1. Zr15GeO32 (P1): r²SCAN heat of formation -3.60 eV per atom
2. Ga16RhSn6SbO40 (P1): r2SCANh heat of formation -1.87 eV per atom
3. SrGaSbO (R3m): r2SCAN+rVV10 heat of formation -1.67 eV per atom
4. CaY2Hf3Te3 (I4/mmm): r²SCAN heat of formation -1.05 eV per atom
5. Hf3Ta3N8 (P-6): r²SCAN heat of formation -1.38 eV per atom
6. CaBi2O(BO3)2 (Pnma): r2SCAN+rVV10 heat of formation -2.31 eV per atom
7. AgPbBiO2Te (P4/nmm): r2SCAN+rVV10 heat of formation -0.86 eV per atom
8. Zr3Ru12AlC4 (P4/mmm): HSE heat of formation -0.45 eV per atom
9. TiAl12 (P63/m): r²SCAN heat of formation -0.04 eV per atom
10. CaUZr22O24N16 (Pm): r2SCANh heat of formation -2.91 eV per atom
11. TaAu2 (P4/nmm): r²SCAN heat of formation -0.10 eV per atom
12. MgBe3Po2Te2 (P3m1): r2SCAN+rVV10 heat of formation -0.36 eV per atom